First-principles data

rev-vdW-DF2//r²SCAN+rVV10 predicts that the reaction [C6H6N]* + MoO2Cl2 → Cl* + [C6H6N]MoO2Cl at a full inhibitor layer of aniline (bound by aniline + NH2* → C6H6N* + NH3; 3.8 per nm²) on aminated m-HfO2(001) slab carrying bridge-bonded NH2 (3.8 nm⁻²) and bridge-bonded OH (3.8 nm⁻²) (1.06 nm² supercell) (remark: not checked against measurements; an unconfirmed saddle; the slab has a lower form) has a transition-state energy (relative to the separated reactants) of 0.74 eV and an activation barrier (from the adsorbed state) of 1.15 eV.

transition-state theory on r²SCAN+rVV10 predicts that the reaction Ge-H* + MoCl5 → Ge-MoCl4* + HCl at a full inhibitor layer of (dimethylamino)trimethylsilane (bound by SiMe3(NMe2) + H* → SiC3H9* + C2H7N; 3.3 per nm²) on Si0.5Ge0.5(100) surface in which each Si–Ge dimer has OH on Si and H on Ge, with the OH alternating between the two sides of the row (in-plane cell area 1.22 nm², pressure of the gas 10 Pa) (remark: not checked against measurements; an electron may have moved between the precursor and the surface; from a constrained structure, not a true saddle; one random arrangement of the alloy; the final products' energy is unknown; with estimated vibrations) has a log10 of the net rate per site in s⁻¹, ignoring competing reactions (250 °C) of -32.1, a log10 of the net rate per site in s⁻¹, ignoring competing reactions (400 °C) of -25.0 and a log10 of the net rate per site in s⁻¹, ignoring competing reactions (550 °C) of -20.4.